According to r2SCAN+rVV10, orthorhombic GaTeBr (No. 36) has a C$_{44}$ of 13.6 GPa, a C$_{55}$ of 25.2 GPa and a C$_{66}$ of 5.5 GPa.
At the r2SCAN+U level, triclinic Na$_2$Co(SeO$_4$)$_2$·2H$_2$O (No. 2) shows a C$_{11}$ of 102 GPa, a C$_{12}$ of 33.3 GPa, a C$_{13}$ of 24.5 GPa, a C$_{22}$ of 83.3 GPa, a C$_{23}$ of 30.2 GPa and a C$_{33}$ of 82.2 GPa.
According to r2SCAN meta-GGA, tetragonal Nb$_2$VCo$_9$ (No. 123) has a C$_{11}$ of 309 GPa, a C$_{12}$ of 181 GPa, a C$_{13}$ of 196 GPa, a C$_{33}$ of 301 GPa, a C$_{44}$ of 167 GPa and a C$_{66}$ of 165 GPa.
At the r2SCAN+rVV10 level, BaYAuSe3 (Cmcm) shows a C$_{11}$ of 107 GPa, a C$_{12}$ of 40.7 GPa, a C$_{13}$ of 23.7 GPa, a C$_{22}$ of 79.2 GPa, a C$_{23}$ of 32.9 GPa and a C$_{33}$ of 102 GPa.
According to r2SCAN meta-GGA, monoclinic Nb$_5$V$_2$Mo$_4$ (No. 12) has a C$_{11}$ of 305 GPa, a C$_{12}$ of 141 GPa, a C$_{13}$ of 155 GPa, a C$_{22}$ of 346 GPa, a C$_{23}$ of 146 GPa and a C$_{33}$ of 333 GPa.
At the r2SCAN+rVV10 level, Sr2ZnP (Amm2) shows a C$_{44}$ of 26.6 GPa, a C$_{55}$ of 30.2 GPa and a C$_{66}$ of 43.1 GPa.
At the r2SCAN meta-GGA level, tetragonal Sc$_2$MgSnN (No. 123) shows a C$_{11}$ of 218 GPa, a C$_{12}$ of 58.7 GPa, a C$_{13}$ of 60.0 GPa, a C$_{33}$ of 161 GPa, a C$_{44}$ of 90.6 GPa and a C$_{66}$ of 74.1 GPa.
At the r2SCAN+U level, monoclinic CoFe$_3$(PO$_4$)$_4$ (No. 6) shows a C$_{44}$ of 57.3 GPa, a C$_{55}$ of 49.2 GPa, a C$_{66}$ of 42.5 GPa, a C$_{15}$ of -2.7 GPa, a C$_{25}$ of -0.7 GPa and a C$_{35}$ of -1.6 GPa.